Simulation summary

DFT (r2SCAN) predicts that tetragonal YB₂C₂ (P4/mbm) has a formation energy per atom of -0.54 eV/atom.
r2SCAN+U gives TlNiCo3O8 (C2/m) a V/N of 11.6 Å^3/atom.
DFT (r2SCAN) predicts that monoclinic AuSnAs (C2) has a calculated VBM–CBM gap of 0.10 eV.
DFT (r2SCAN) gives hexagonal Y₂Co₁₇ a maximum local magnetic moment of 1.93 μB, a magnetic polarization J of 1.39 T, an absolute value of the spin polarization at EF of 67 % and a ferromagnetic stabilization energy relative to the lowest competing magnetic order of 90 meV per magnetic atom. In experiments on Y2Co17 (P63/mmc), the saturation magnetisation is 1.26 T (hexagonal, 298 K).
DFT (r2SCAN) gives tetragonal EuTa₂Os₄Si₂ (I4/mmm) a bulk modulus B0 of 176 GPa.
r2SCAN+rVV10 predicts that orthorhombic Y(OH)F₂·H₂O (Pbcm) has a total magnetic moment per atom of 0.00 μB per atom.
r2SCAN+U gives triclinic Mn₂Fe₃Ti₃O₁₂ (P1) a calculated Eg (direct) of 1.30 eV.
r2SCAN+D4 predicts that NOCl (Pnma) has a V/N of 20.2 Å^3/atom.
DFT (r2SCAN) predicts that MnCo6 (R-3) has a calculated VBM–CBM gap of 0.00 eV.
DFT (r2SCAN) predicts that SmSF (P4/nmm) has a density of 6.45 g/cm³ and a ΔE vs. competing phases of -48 meV/atom. Measurements on SmSF (P4/nmm) find a density of 6.49 g/cm³ (tetragonal PbFCl type, X-ray density).
DFT (r2SCAN) gives orthorhombic LiSrAlAs₂ (Pmc2₁) a V/N of 22.1 Å^3/atom.
hybrid DFT (HSE06) gives tetragonal Ba₂MgWN₄ (I4̄) a formation energy per atom of -0.86 eV/atom.
DFT-PBEsol gives ZrVP (Pnma) a density of 6.44 g/cm³ and a DOS(EF) of 0.51 per eV per atom.
r2SCAN+U predicts that tetragonal K₂MnPdCl₆ (I4/m) has a formation energy per atom of -1.57 eV/atom.
DFT-PBE gives rhombohedral FeNiSi₄ (R3̄m) (spin-restricted) a formation energy per atom of -0.37 eV/atom.
vdW-DF-cx gives Ag2CuNbSe4 (I222) a calculated difference between the minimum direct gap and the fundamental band gap of the freestanding monolayer of 0.41 eV, an isolated-layer ionization energy IE (work function if metallic) of 5.17 eV, a vacuum potential step across an isolated monolayer of 0.00 eV, a calculated bandgap difference ΔEg (isolated layer minus bulk crystal) of 0.06 eV and a net sheet magnetisation of a free-standing layer of 0 μB per nm².